Computed values

r2SCAN run on non-crystalline Ga-Zn oxide of metal composition Ga:Zn = 2:1, O atom (neighbours Ga at 1.82 Å (which has 4 O), Ga at 1.92 Å (5 O), Ga at 1.94 Å (4 O); 2.7 Å from the defect) at an O vacancy (charge 0; the missing O was bonded to 2 Ga and 1 Zn; nearest metals Zn at 1.5 Å, Ga at 1.6 Å, Ga at 1.8 Å, Ga at 3.1 Å and Ga at 3.3 Å) (remark: not checked against measurements; a learned potential made the glass; with the core hole its sign may differ) finished: initial-state oxygen 1s core-electron binding energy minus its mean value in the film without defects = 0.00 eV, initial-state oxygen 1s core-electron binding energy minus that of the same atom without the defect = -0.43 eV
r2SCAN run on amorphous InGaZnO4, O atom (bonded to 1 In and 2 Ga; 3.67 Å from the defect) at interstitial H (charge +1; as a hydroxyl; nearest metals Ga at 2.5 Å, Ga at 2.5 Å, In at 2.8 Å, In at 2.8 Å and Ga at 3.2 Å) (remark: not checked against measurements; a learned potential made the glass; includes a lasting rearrangement of the glass; without the cell's charged background, about 0.2 eV higher per unit of positive charge; with the core hole its sign may differ) finished: initial-state oxygen 1s core-electron binding energy minus its mean value in the film without defects = -0.32 eV, initial-state oxygen 1s core-electron binding energy minus that of the same atom without the defect = -0.36 eV
r2SCAN run on a-Ga2O3, O atom (bonded to 3 Ga; 2.55 Å from the defect) at an O vacancy holding one H (charge -1; as H on metal; the missing O was bonded to 3 Ga; nearest metals Ga at 2.0 Å, Ga at 2.0 Å, Ga at 2.6 Å, Ga at 2.7 Å and Ga at 3.0 Å) (remark: not checked against measurements; a learned potential made the glass; metals trap two of the electrons; without the cell's charged background, about 0.2 eV higher per unit of positive charge; with the core hole its sign may differ) finished: initial-state oxygen 1s core-electron binding energy minus its mean value in the film without defects = -0.30 eV, initial-state oxygen 1s core-electron binding energy minus that of the same atom without the defect = -0.13 eV
r2SCAN run on non-crystalline Ga-Zn oxide of metal composition Ga:Zn = 1:1, O atom (bonded to 2 Ga and 1 Zn; 3.08 Å from the defect) at an O vacancy (charge 0; the missing O was bonded to 2 Ga and 1 Zn; nearest metals Ga at 1.5 Å, Ga at 1.7 Å, Zn at 2.5 Å, Ga at 3.5 Å and Ga at 3.8 Å) (remark: not checked against measurements; a learned potential made the glass; with the core hole its sign may differ) finished: initial-state oxygen 1s core-electron binding energy minus its mean value in the film without defects = 0.10 eV, initial-state oxygen 1s core-electron binding energy minus that of the same atom without the defect = -0.08 eV
r2SCAN run on amorphous In-Ga-Zn oxide (In:Ga:Zn = 3:2:1), O atom (bonded to 2 In, 1 Ga and 1 Zn; 2.80 Å from the defect) at an O vacancy (charge 0; the missing O was bonded to 1 In, 1 Ga and 1 Zn; nearest metals Zn at 1.5 Å, Ga at 1.7 Å, In at 2.5 Å, In at 3.1 Å and Ga at 3.4 Å) (remark: not checked against measurements; a learned potential made the glass; with the core hole its sign may differ) finished: initial-state oxygen 1s core-electron binding energy minus its mean value in the film without defects = 0.60 eV, initial-state oxygen 1s core-electron binding energy minus that of the same atom without the defect = 0.14 eV
r2SCAN run on non-crystalline In–Ga–Zn oxide with [In]:[Ga]:[Zn] = 1:4:1, O atom (bonded to 3 Ga; 2.90 Å from the defect) at interstitial H (charge -1; as a hydroxyl; nearest metals Ga at 2.5 Å, Zn at 2.5 Å, Ga at 2.5 Å, Ga at 2.5 Å and Ga at 2.7 Å) (remark: not checked against measurements; a learned potential made the glass; metals trap two of the electrons, and in HSE06 such forms are almost never as stable as charge +1; includes a lasting rearrangement of the glass; without the cell's charged background, about 0.2 eV higher per unit of positive charge; with the core hole its sign may differ) finished: initial-state oxygen 1s core-electron binding energy minus its mean value in the film without defects = 0.10 eV, initial-state oxygen 1s core-electron binding energy minus that of the same atom without the defect = 0.02 eV
r2SCAN run on non-crystalline In-Ga oxide of metal composition In:Ga = 1:2, O atom (neighbours Ga at 1.90 Å (which has 5 O), Ga at 1.91 Å (5 O), In at 2.15 Å (5 O)), quenched, defect-free, sample ID 5 (remark: not checked against measurements; a learned potential made the glass) finished: initial-state oxygen 1s core-electron binding energy minus its mean value in the film without defects = -0.68 eV
r2SCAN run on non-crystalline In-Zn oxide of metal composition In:Zn = 2:1, O atom (bonded to 4 In; 3.21 Å from the defect) at interstitial H (charge +1; as a hydroxyl; nearest metals Zn at 2.5 Å, In at 2.6 Å, In at 2.7 Å, In at 3.1 Å and Zn at 3.1 Å) (remark: not checked against measurements; a learned potential made the glass; includes a lasting rearrangement of the glass; without the cell's charged background, about 0.2 eV higher per unit of positive charge; with the core hole its sign may differ) finished: initial-state oxygen 1s core-electron binding energy minus its mean value in the film without defects = 0.13 eV, initial-state oxygen 1s core-electron binding energy minus that of the same atom without the defect = -0.07 eV